Calculated properties

DFT-PBEsol gives a (110)-oriented surface of Al3Fe4Si in #123 (t_film = 9.9 Å) an electronic DOS in a window of about ±0.2 eV centered on the Fermi energy of 0.952 states/eV per atom, a degree of spin polarisation around E_F of -45.27 % and a maximum spin magnetic moment on a single atom of 1.894 μB. r2SCAN+SOC predicts that GaZn2La3 in #123 has an electronic DOS in a window of about ±0.4 eV centered on the Fermi energy of 0.868 states/eV per atom. DFT-HSE06 gives AlIn3O6 in #187 an atomic volume of 12.1 A^3/atom. DFT-PBEsol gives a (001)-oriented surface of Sc2SbS in #62 (t_film = 19.6 Å) a γ_surf of 1.51 J m⁻². DFT-r2SCAN gives Se-site Bi (site 1 of 3) in a sheet of PtHf2S3Se3 (1-in-9 replacement) (remark: doubtful) a CBM depth below vacuum of 4.88 eV. DD-RSH-CAM predicts that In6P5As in Pmm2 has a calculated widest band gap in the vicinity of the Fermi level of 1.123 eV and a calculated energy of the lowest unoccupied state relative to the highest occupied state of 1.123 eV. MACE-MPA-0 (machine-learned potential) predicts that a neutral O monovacancy (site 4 of 8) in MgGeNb2O8 in #8 (36-atom supercell, elemental reference states) has a ΔE_f of 5.02 eV. DFT-HSE06 predicts that a (101)-oriented surface of NbSc2Si2 in #127 (t_film = 13.0 Å) has a work function Φ of 3.66 eV. DFT-HSE06 gives GaLuB2O6 in #148 a calculated widest band gap in the vicinity of the Fermi level of 6.830 eV and a calculated energy of the lowest unoccupied state relative to the highest occupied state of 6.830 eV. DFT-r2SCAN gives a (11-20)-oriented surface of ZnCd2MgS4 in #160 (t_film = 6.0 Å) a γ_surf of 0.53 J m⁻². DFT-PBEsol predicts that a neutral Zn-on-As antisite in ZnGdAsO in #129 (32 atoms/cell) has a mean outward relaxation of the nearest neighbours around the defect of -0.071 angstrom and a maximum atomic displacement in the host lattice of 0.090 angstrom. DFT-r2SCAN gives the (010) surface of Mg3Zn3S5Se in Cm (5.9 Å film) a γ_surf of 0.63 J m⁻². DFT-PBEsol predicts that W2SO5 in #99 (remark: doubtful) has a m_e* of 0.27 m_0. r2SCAN+SOC predicts that a (100)-oriented surface of MoSc2Si2 in #127 (t_film = 13.3 Å) has an electronic DOS in a window of about ±0.2 eV centered on the Fermi energy of 0.679 states/eV per atom. DFT-HSE06 predicts that a (11-20)-oriented surface of CaKSbI6 in #149 (t_film = 3.9 Å) has an avg. NN distance r_NN of 2.962 angstrom, an extent of the slab's atomic coordinates along the surface normal of 3.672 angstrom and a minimum interatomic distance of 2.820 angstrom. DFT-r2SCAN predicts that a neutral Bi-on-Sr antisite in Bi2Sr2O5 in #14 (36-atom supercell, elemental reference states) has a ΔE_f of 5.97 eV. DFT-PBEsol gives Pb4Rh4TiHf3Li4 in #215 an atomic volume of 16.5 A^3/atom. r2SCAN+SOC predicts that a (001)-oriented surface of Pt8Ta in #139 (t_film = 5.9 Å) has a work function Φ of 5.33 eV. DFT-r2SCAN predicts that the (11-20) surface of Nb2W3Mo4 in P-3m1 (6.7 Å film) has a γ_surf of 3.20 J m⁻². DFT-r2SCAN gives a (100)-oriented surface of ZnSrAsF in #129 (t_film = 6.1 Å) an ionization potential of 3.59 eV. HSEsol+SOC gives KGeTe3 in P-1 a m_e* of 0.57 m_0. r2SCAN+SOC gives a neutral Hg-on-Te antisite (3-fold site) in Cd2HgTe3 in C2 (24-atom cell, from the pure elements) (remark: doubtful: it includes the strain energy of another functional's geometry) a ΔE_f of 1.56 eV. PET-OMat-S (machine-learned potential) gives a (110)-oriented surface of Fe2Mn5 in #15 (t_film = 7.9 Å) a γ_surf of 2.93 J m⁻². MACE-MPA-0 (machine-learned potential) gives a neutral Al vacancy in Sc2CuAl in P4/mmm (32-atom cell, from the pure elements) a ΔE_f of 1.76 eV.